First-principles data

tetragonal K3Ga4Al5 [I-4m2, No. 119]
functional: HSE06
calculated band gap: 0.21 eV